Computed values

With r²SCAN+U, we obtain for CuMn₂CrO₆ [P1] a mean net atomic charge of Cu from Bader analysis of 1.22 e, a mean net atomic charge of Mn from Bader analysis of 1.92 e, a mean net atomic charge of Cr from Bader analysis of 1.89 e and a mean net atomic charge of O from Bader analysis of -1.16 e.
Calculations on TiNi₁₂ [I4/mmm] with r²SCAN yield a mean net atomic charge of Ti from Bader analysis of 1.60 e and a mean net atomic charge of Ni from Bader analysis of -0.13 e.
Calculations on SrMnS2 [P21/c] with r²SCAN yield a mean net atomic charge of Sr from Bader analysis of 1.56 e, a mean net atomic charge of Mn from Bader analysis of 1.16 e and a mean net atomic charge of S from Bader analysis of -1.36 e.
With r²SCAN, we obtain for Mg₂ZnMoO₆ [R3] a mean net atomic charge of Mg from Bader analysis of 1.77 e, a mean net atomic charge of Zn from Bader analysis of 1.32 e, a mean net atomic charge of Mo from Bader analysis of 2.84 e and a mean net atomic charge of O from Bader analysis of -1.28 e.
With r²SCAN, we obtain for Ca2Au7Sn2 [C2/m] a mean net atomic charge of Ca from Bader analysis of 1.46 e, a mean net atomic charge of Au from Bader analysis of -0.56 e and a mean net atomic charge of Sn from Bader analysis of 0.50 e.
Calculations on LuNi₄Au [F-43m] with r²SCAN yield a mean net atomic charge of Lu from Bader analysis of 1.66 e, a mean net atomic charge of Ni from Bader analysis of -0.24 e and a mean net atomic charge of Au from Bader analysis of -0.72 e.
With r²SCAN, we obtain for Cu2ZrSe2S [C2/m] a mean net atomic charge of Cu from Bader analysis of 0.37 e, a mean net atomic charge of Zr from Bader analysis of 1.99 e, a mean net atomic charge of Se from Bader analysis of -0.80 e and a mean net atomic charge of S from Bader analysis of -1.12 e.
Calculations on DyPdIn [P-62m] with r²SCAN yield a mean net atomic charge of Dy from Bader analysis of 1.57 e, a mean net atomic charge of Pd from Bader analysis of -1.36 e and a mean net atomic charge of In from Bader analysis of -0.21 e.
Calculations on TiPt6Zn [P4/mmm] with r²SCAN yield a mean net atomic charge of Ti from Bader analysis of 1.71 e, a mean net atomic charge of Pt from Bader analysis of -0.41 e and a mean net atomic charge of Zn from Bader analysis of 0.77 e.
Calculations on AgInS₂ [R-3m] with r²SCAN yield a mean net atomic charge of Ag from Bader analysis of 0.53 e, a mean net atomic charge of In from Bader analysis of 1.42 e and a mean net atomic charge of S from Bader analysis of -0.98 e.
With r²SCAN+U, we obtain for YCrSnO₆ [Cc] a mean net atomic charge of Y from Bader analysis of 2.33 e, a mean net atomic charge of Cr from Bader analysis of 2.22 e, a mean net atomic charge of Sn from Bader analysis of 2.57 e and a mean net atomic charge of O from Bader analysis of -1.19 e.
With r²SCAN, we obtain for Mg₂CuAu₄In [R-3m] a mean net atomic charge of Mg from Bader analysis of 1.64 e, a mean net atomic charge of Cu from Bader analysis of 0.28 e, a mean net atomic charge of Au from Bader analysis of -1.04 e and a mean net atomic charge of In from Bader analysis of 0.60 e.
With r²SCAN+rVV10, we obtain for C₁₉H₁₇NO₃ [P-1] a mean net atomic charge of C from Bader analysis of 0.19 e, a mean net atomic charge of H from Bader analysis of 0.08 e, a mean net atomic charge of O from Bader analysis of -1.21 e and a mean net atomic charge of N from Bader analysis of -1.31 e.
Calculations on Co₂NiGe [P4/mmm] with r²SCAN yield a mean net atomic charge of Co from Bader analysis of 0.09 e, a mean net atomic charge of Ni from Bader analysis of -0.23 e and a mean net atomic charge of Ge from Bader analysis of 0.04 e.
Calculations on La₂Mn₃IrSi₄ [P-4m2] with r²SCAN yield a mean net atomic charge of La from Bader analysis of 1.50 e, a mean net atomic charge of Mn from Bader analysis of 0.43 e, a mean net atomic charge of Ir from Bader analysis of -1.64 e and a mean net atomic charge of Si from Bader analysis of -0.66 e.
Calculations on Co4Ga [I4/m] with r²SCAN yield a mean net atomic charge of Co from Bader analysis of -0.05 e and a mean net atomic charge of Ga from Bader analysis of 0.19 e.